First-principles data

| crystal | space group | system | functional | remark | result |
|---|---|---|---|---|---|
| 4H-carborundum | P6_3mc | Fe_Si defect, in its lowest form at each charge | HSE | not checked against measurements | relaxation volume (charge 0) 3.3 Å³; slope of the formation energy with tensile biaxial strain in the (001) plane (charge 0) -53 meV/%; slope of the formation energy with tensile strain under uniaxial stress along [100] (charge 0, minimum over orientations) -46 meV/%; slope of the formation energy with tensile strain under uniaxial stress along [100] (charge 0, maximum over orientations) 29 meV/% |
| HfO2 | Pca21 | interstitial Ar, in the lowest form on its migration path | HSE | not checked against measurements | relaxation volume (charge 0) 18.8 Å³ |